HSE06 ΔSCF on r2SCAN+rVV10 geometries run on amorphous Al2O3 with 7.2 OH per nm², surface Al atom (bonded to 4 O; 3.0 Å below the adsorbate-free surface's top heavy atom) beside reacted Mo(NtBu)2(NMe2)2 (turned into C12H31MoN4 (with H from the slab, on O)), coverage 0.45 per nm² (remark: its lab check passed, but had no case like this; one small patch, and a learned potential made the glass; the surface is metastable, as it has a lower form; other products may be lower) finished: core-level Al 2p3/2 binding-energy shift (relative to the substrate's own line) = 0.15 eV